Computed values

3-hexyne adsorbed on TiN(111), with a full layer of O in the places of the next N (molecular adsorption, coverage 0.68 nm⁻²) was studied in rev-vdW-DF2 (remark: an idealized termination; a bond of the surface opens), where its shortest bond from adsorbate C to surface Ti equals 2.35 Å.